r2SCAN predicts that rhombohedral YBiO3 (R3c) has a magnetization M of 0.00 μB/atom.